Simulation summary

Q: What does PBE+D3(BJ) give for hexagonal NbWV2S8 (P-6m2, No. 187) (AFM stacking of FM (0001) layers)?
A: The density is 5.087 g/cm³ and the mean distance to the nearest neighbour is 2.390 Å.

Task: estimate the rev-vdW-DF2 result for Hf3S2Se3Te (P3m1) (-1.2% biaxial strain in the (0001) plane).
Answer: density of states within about 0.2 eV of the Fermi level 0.150 states/eV per atom, energy relative to the unstrained cell 2.803 meV/atom and mean in-plane stress, positive in tension -1.599 GPa

Q: What does revTPSS give for hexagonal NaLiS2 (P63/mmc, No. 194)?
A: The calculated band gap is 1.1 eV.

Task: estimate the MACE-MPA-0 (machine-learned potential) result for monoclinic TaNb3As2P2 (Cm, No. 8) ((001)-plane biaxial strain: +0.5%).
Answer: energy relative to the unstrained cell 0.870 meV/atom and mean in-plane stress, positive in tension 1.673 GPa